Compound & Space group & Case & Method & Remark & Electron affinity [eV] \\
\hline
ordered Ga0.5Al0.5Se0.5S0.5 & #164 & isolated sheet, 4 monolayers & rVV10 & - & 4.67 \\
CsCu5Se3 & Pmma & (100) surface, 14.9 Å film & HSE06 & - & 3.94 \\
NiAs-type MgTe & - & (11-20) slab, thickness t = 12.5 Å & r²SCAN & - & 3.82 \\
alpha-OsP4 & - & (010) slab, thickness t = 4.7 Å & HISS & - & 4.87 \\
HgTeCl & #2 & isolated sheet, 4 monolayers & HSE06+D3 & - & 4.31 \\
NiC4N2H8O4 & #12 & isolated sheet, thickness 1 layer & optPBE-vdW & - & 3.72 \\
TlNa4I5 & #71 & (100) slab, thickness t = 9.1 Å & mTASK & - & 0.50 \\
ScKSeTe & #160 & (11-20) slab, thickness t = 8.2 Å & HSE03 & - & 2.64 \\
TiS2 & - & sheet & LDA & - & 5.95 \\
ordered Ga0.5Al0.5Se & - & isolated sheet & N12 & doubtful & 3.14 \\
MgCaSb2 & - & (100) thin film, t_film ≈ 9 Å, surface ∥ parent {100}_tet & HSE06 & - & 3.53 \\
Sb3AsS6 & - & neutral As-on-Sb antisite (As_Sb) (3-fold site) in a sheet, supercell of 40 atoms & r²SCAN & doubtful & 4.40 \\
IrF3 & #167 & (11-20) slab, thickness t = 9.9 Å & HISS+SOC & - & 5.20 \\
SnAu2Ba2 & #71 & (010) slab, thickness t = 6.4 Å & PBEsol & - & 2.95 \\
BSe & - & C dopant on a B site (C_B) in a sheet, 1 in every 32 substituted & HISS & doubtful & 2.84 \\
AuYbSb & #186 & (10-10) slab, thickness t = 4.0 Å & HSE06 & doubtful & 3.67 \\
Cs3F2Cl & #164 & (10-10) slab, thickness t = 7.6 Å & HSE06 & - & 1.06 \\
Ga2In2N3As & #160 & (11-20) slab, thickness t = 7.1 Å & HSE06 & doubtful: this k-mesh is coarse for a metal & 4.33 \\
In3PSb2 & Cm & (010) surface, 20.1 Å film & WC & - & 4.16 \\
alpha-AlNaH4 & - & (101) slab, thickness t = 13.5 Å & PBEsol & - & 1.13 \\
BaCdBiF & P4/nmm & (100) surface, 4.6 Å film & r²SCAN & - & 2.79 \\
BiLi2CsBr6 & #148 & (11-20) slab, thickness t = 10.4 Å & r²SCAN+rVV10 & - & 3.80 \\
Rb2SiF6 & #225 & (110) slab, thickness t = 8.9 Å & optB88-vdW & - & 1.26 \\
SrPdTe & P-6m2 & (11-20) surface, 4.6 Å film & HSE06 & - & 2.54 \\